Simulation summary

Compound  Space group  Method  Result
Cu₂GaAlSe₄  I-4  r2SCAN meta-GGA  mean atomic volume 22 Å^3/atom
BiZn₂VO₆  P-1  AMSET without the carriers' screening of phonons (r2SCAN's bands fitted to HSE06's, with spin-orbit coupling)  n-type carrier mobility at 900 K computed with AMSET 0.0 cm²/Vs; AMSET-calculated power factor (PF) at 900 K, maximised over electron concentration 1.3 μW/(cm K²); thermoelectric power from AMSET for 10¹⁹ electrons/cm³ at 900 K -603 μV K⁻¹; ZT at optimal n-type doping (T = 900 K, assumed κ_L) 0.11; AMSET-calculated n-type mobility at 900 K along the axis with the second-highest mobility 0.0 cm²/Vs; intrinsic electron–polar-phonon scattering rate at 900 K 1255.6 per ps